Computed values

## zinc-blende CdTe (F-43m), vacancy of Cd next to interstitial H, charge -1, atom: Te with 1 H at 1.67 Å and 3 Cd at 2.91 Å, 1.7 Å from the defect
PBEsol ΔSCF on r2SCAN geometries results
remark: such values missed their lab check, which had only other elements
Te 3d XPS chemical shift relative to the defect-free host: 0.57 eV